PBEsol predicts that the point defect Cᵢ[0] in 3C-SiC (54 atoms/cell) has a largest shift of a host atom of 0.650 Å. WC predicts that the point defect Hᵢ[0] in ordered Mg₀.₇₅Cd₀.₁₂₅Zn₀.₁₂₅O in P2/m (vs. pure elements, 32 atoms/cell) (remark: doubtful: it includes the strain energy of another functional's geometry) has a defect formation energy of 2.3 eV.